{"compound": "K2NiCl2F2", "space_group": "C2/m", "method": "r²SCAN+U", "total magnetic moment per atom [μB/atom]": 0.29}
{"compound": "Rb(O2)F2", "space_group": "P-1", "method": "r²SCAN+rVV10", "m_h* (DOS) [m₀]": 25, "N_v at 300 K [cm⁻³]": 3.1e+21, "energy separation to the next valence band of the same spin [eV]": 0.00}